Calculations on ordered CuGa₀.₅Al₀.₅O₂ in P-3m1, no. 164 with r2SCAN meta-GGA yield a theoretical density of 5.75 g/cm³ and an energy of cohesion of 5.09 eV atom⁻¹. Calculations on Ta₃SiN₄ in Pm-3m, no. 221 with r2SCAN, from the optical spectrum yield an ω_p,intra of 8.97 eV. Calculations on Mg3GaN3 in P2/m with HSEsol yield a calculated direct band gap of 2.78 eV, a theoretical density of 3.68 g/cm³ and a formation energy with respect to competing phases of 19 meV/atom. With r2SCAN meta-GGA, we obtain for RhCuAl₂ in Fm-3m, no. 225 an average volume per atom of 13.2 Å3/atom. With r2SCAN, from the Fermi surface, we obtain for Po2Te in P-3m1 an average plasma frequency (r2SCAN) of 7.34 eV. Calculations on BeSiS₃(103) surface in I-42d, no. 122 with r2SCAN+rVV10 (remark: may be polar) yield a surface formation energy of 0.91 J/m^2. Calculations on C40 VSi₂(10-11) surface with GGA-PBEsol yield a surface formation energy of 2.36 J/m^2. With r2SCAN meta-GGA, we obtain for spinel ZnGa2O4 in Fd-3m a theoretical density of 6.18 g/cm³, a formation energy with respect to competing phases of -54 meV/atom and an energy of cohesion of 4.66 eV atom⁻¹. Experiment gives ZnGa2O4 (Fd-3m) a density of 6.1544 g/cm³. With r2SCAN meta-GGA, we obtain for KAuAl₂Te₄ in I4₁/acd, no. 142 (temperature: 300) a maximum directional lattice thermal conductivity at 300 K from the Boltzmann transport equation with r2SCAN of 0.38 W m⁻¹ K⁻¹, a direction-averaged phonon thermal conductivity of the isotopically pure crystal at 300 K from the Boltzmann transport equation with r2SCAN of 0.30 W m⁻¹ K⁻¹, a τ_4ph⁻¹/τ_tot⁻¹ for heat-carrying modes (r2SCAN-BTE, T = 300 K) of 29.6 %, a MFP below which phonons contribute 50% of κ_lat at 300 K (r²SCAN, BTE) of 4.5 nm, a phononic thermal conductivity κ_ph parallel to the crystallographic a axis at 300 K from the BTE at the r2SCAN level of 0.27 W m⁻¹ K⁻¹ and a lattice contribution to the thermal conductivity along b at 300 K (Boltzmann transport, r2SCAN meta-GGA) of 0.27 W m⁻¹ K⁻¹. Calculations on Sc₃ZrAu₄ in Im-3m, no. 229 with revTPSS yield an average volume per atom of 19.3 Å3/atom. Calculations on ScZrMo₂C₄ in P-3m1, no. 164 (spin-orbit: if heavy) with r2SCAN with the coupling to phonons yield an electronic heat capacity coefficient calculated with r2SCAN, after any correction for spin-orbit interaction of 13.61 mJ/(mol K²). Calculations on the (321) surface of Mn5Sn7 in I4mm with r2SCAN meta-GGA yield a surface formation energy of 0.76 J/m^2. Calculations on ordered AgIn₀.₅Ga₀.₅Te₂ in I-4, no. 82 (temperature: 300) with Boltzmann equation in PET-MAD, on a structure that the potential relaxed and DFT didn't yield a mean phonon thermal conductivity κ_ph at 300 K from the Peierls-Boltzmann equation with a learned interatomic potential of 2.01 W m⁻¹ K⁻¹, a largest eigenvalue of the κ_l tensor at 300 K (MLIP + BTE) of 2.06 W m⁻¹ K⁻¹, a smallest eigenvalue of κ_lat (ML potential, phonon BTE, T = 300 K) of 1.89 W m⁻¹ K⁻¹, an anisotropy factor κ_lat(max)/κ_lat(min) at T = 300 K from the BTE with MLIP force constants of 1.09, an average isotopically pure lattice thermal conductivity at 300 K (BTE, machine-learning potential) of 2.01 W m⁻¹ K⁻¹ and an average phonon broadening relative to mode frequency at 300 K from the BTE with a machine-learning force field of 3.60 %. With G0W0 with spin-orbit coupling, we obtain for ZnIn₂SnP₄ in I-4, no. 82 a calculated band gap of 1.50 eV. Calculations on LiGaSb4 in F222 with r2SCAN+rVV10 with independent particles and G0W0's gap, where absorption reaches 1 per μm (remark: by direct transitions alone, 0.26 eV above the indirect gap) yield an optical absorption edge taken at α = 1 μm⁻¹ of 1.12 eV. With r2SCAN meta-GGA, we obtain for the (10-17) surface of Ti4N3 in R-3m a surface formation energy of 1.73 J/m^2.